Formula	Case	Method	Remark	Result
Mo–O bond cleavage in MoO<sub>2</sub>(OH)-OMoO<sub>2</sub>OH (a cluster model of MoO<sub>3</sub>) by OH⁻ in aqueous solution	with 4 extra water molecules treated explicitly, 1 mol L⁻¹ etchant, via hydrolysis	ωB97M-V/C-PCM//B3LYP-D4	this method missed its lab check; the metal has fewer neighbors than in many solids, so may react far more easily than its film; the metal may hold too few waters; ωB97M-V's barriers on metals are below measured ones; forms with a further bridge, which can be much lower, were left out	Gibbs energy barrier at 25 °C (largest rise from the reactants or any minimum reached first) 22.8 kJ/mol; log10 of the Eyring rate per bond in s⁻¹ (25 °C, 1 mol/L of etchant) 8.8
amorphous In-Ga-Zn oxide (In:Ga:Zn = 2:1:3)	O atom (bonded to 1 In, 1 Ga and 2 Zn; 3.38 Å from the defect) at interstitial H (charge -1; as a hydroxyl; nearest metals Zn at 2.3 Å, In at 2.5 Å, Zn at 2.6 Å, In at 2.8 Å and In at 2.8 Å)	r²SCAN	not checked against measurements; a learned potential made the glass; it may ionize in a larger cell; metals trap two of the electrons, and in HSE06 such forms are almost never as stable as charge +1; without the cell's charged background, about 0.2 eV higher per unit of positive charge; with the core hole its sign may differ	initial-state O 1s binding-energy shift (relative to its element's mean in the defect-free film) -0.23 eV; initial-state O 1s binding-energy shift (relative to the same atom without the defect) 0.13 eV
a-In-Zn-O (cation ratio In:Zn = 5:1)	O atom (neighbours In at 2.04 Å (which has 6 O), In at 2.09 Å (6 O), In at 2.09 Å (5 O)), melt-quench model no. 5, without defects, 1 eV smearing, energy calibration from the experimental ZnO peak position	LAK with a full core hole on r2SCAN geometries	not checked against measurements; a learned potential made the glass	peak cross-section of the O K-edge absorption (1st of 4 peaks) 0.87 Mb; peak cross-section of the O K-edge absorption (2nd of 4 peaks) 0.70 Mb; peak cross-section of the O K-edge absorption (3rd of 4 peaks) 0.68 Mb; peak cross-section of the O K-edge absorption (4th of 4 peaks) 0.50 Mb
[Hf(C<sub>9</sub>H<sub>6</sub>NO)(OH)<sub>3</sub>(H<sub>2</sub>O)](aq)	distorted octahedral, singlet, ligand bound by 1 phenolic O and 1 ring N; ligand, in any protonation state: 8-hydroxyquinolinate	B3LYP-D4/C-PCM with no outer waters	-	O-H bond length of the most positive H 0.971 Å; zero-point energy 499.8 kJ/mol; coordination number of Hf 6